Computed values

Crystal  Space group  System  Theory  Result
Yb$_2$Pd$_5$Pt  I4/mmm  -  OFR2  N(E) within ~0.4 eV of E$_F$ 0.780 states/eV per atom; mixing energy relative to YbPt$_3$ and YbPd$_3$ in the Pm-3m structure -5.515 meV/atom
Nb2WS5Se  Cm  neutral W vacancy, 36-atom cell  mBEEF  N(E) within ~0.4 eV of E$_F$ 0.535 states/eV per atom